Simulation summary

WC run on CaSbNO2 (I4/mcm) finished: atomic volume = 12.3 Å3/atom
GGA-PBEsol run on tetragonal Ta₅Pd₂ (I4/mmm), ε_[100] = +3.6%, uniaxial finished: atomic volume = 16.9 Å3/atom
DFT-LDA run on monoclinic TlZnI₃ (C2/m) finished: atomic volume = 34.8 Å3/atom
HSE06 hybrid DFT run on orthorhombic Pb₄GaTaO₈ (Cmmm), under 2 GPa finished: atomic volume = 14.1 Å3/atom